(0 0 1) orthorhombic RhGe surface, 13.0 Å thick film
functional: PW91
D(E) averaged from about 0.2 eV below to about 0.2 eV above EF: 0.483 states/eV per atom